When K1 O3 Sb1 (space group R-3) is calculated with r2SCAN+rVV10, the modulus of rigidity (G) is 38 GPa and the elastic modulus (E) is 99 GPa.